Within harmonic transition-state theory on rev-vdW-DF2, the dissociation of adsorbed NH3 into adsorbed NH2 and H on Mo(321) with 2.4 preadsorbed Cp ligands per nm² (cell cross-section 1.67 nm^2) (remark: this method missed its lab check on clean surfaces' barriers; the layer has a lower arrangement that the search missed) is found to have a 200 °C forward rate constant, log10(k/s⁻¹) of 7.3, a 300 °C forward rate constant, log10(k/s⁻¹) of 8.2 and a 400 °C forward rate constant, log10(k/s⁻¹) of 8.9.

Within harmonic transition-state theory on RPBE//rev-vdW-DF2, the O-transfer step from adsorbed CF3CO to the Rh(100) surface, CF3CO* → CCF3* + O* is found to have a 200 °C forward rate constant, log10(k/s⁻¹) of 2.5, a 300 °C forward rate constant, log10(k/s⁻¹) of 4.4, a 400 °C forward rate constant, log10(k/s⁻¹) of 5.7 and a log10 of the reverse rate coefficient in s⁻¹ per surface site at 300 °C, for unit coverages of the reacting species of 2.2.

Within harmonic transition-state theory on optB88-vdW//rev-vdW-DF2, the reaction Ru(acac)2(CO)2* → Ru(CH3C(O)CHC(CH2)O)(acac)(CO)2* + H* on Ru(0001) predosed with 12.6 Si per nm² (1.59 nm² cell, acac: acetylacetonate) (remark: the same calculation in rev-vdW-DF2 missed its lab check on clean surfaces' barriers; the surface itself rearranges; an adsorbed state may be short-lived; the layer has a lower arrangement that the search missed; the search may have missed a lower arrangement of the layer; DFT didn't follow the whole path; may be too fast, as any rise to the separated fragments isn't counted) is found to have a 200 °C forward rate constant, log10(k/s⁻¹) of 1.7, a 300 °C forward rate constant, log10(k/s⁻¹) of 3.3 and a 400 °C forward rate constant, log10(k/s⁻¹) of 4.4.

Ir(hfac)(CO)2* → Ir(CF3C(O)CC(CF3)O)(CO)2* + H* on Ir(111) at 11.2 Al per nm² precoverage (1.61 nm² cell, hfac: hexafluoroacetylacetonate) was studied in harmonic transition-state theory on r²SCAN+rVV10//rev-vdW-DF2 (remark: the same calculation in rev-vdW-DF2 missed its lab check on clean surfaces' barriers; the surface itself rearranges; it may split as it lands; the layer rearranges into a higher form than its reference, and a lower one may exist; the search may have missed a lower arrangement of the layer; only an estimate, as no saddle converged; may be too fast, as any rise to the separated fragments isn't counted; further bonds break past the saddle), where its 200 °C forward rate constant, log10(k/s⁻¹) equals -10.8, its 300 °C forward rate constant, log10(k/s⁻¹) equals -6.5 and its 400 °C forward rate constant, log10(k/s⁻¹) equals -3.5.